Computed values

According to SevenNet-l3i5 (machine-learned potential), BP3Ta8 (P422) has a cell volume per atom of 15.2 Å3/atom.